Simulation summary

Al [#225], I_i, most stable site, I takes a site of Al and pushes that atom out, I next to 13 Al, host Al displaced off the lattice sites | DFT (r2SCAN) | closest I-Al contact: 2.94 Å | I offset from the closest perfect-lattice Al position (a vacancy): 0.01 Å
the transition state of the gas-phase protolysis SiHF3 + H2 → SiH2F2 + HF, singlet path | ωB97X-D3(BJ) | bond-breaking Si···F distance: 1.90 Å | Mayer bond order of the breaking Si–F bond: 0.57 | r_H–H (bond being broken): 0.99 Å | Mayer BO (H-H, breaking): 0.42 | bond-forming Si···H distance: 1.67 Å | Mayer bond order of the incipient Si···H bond: 0.53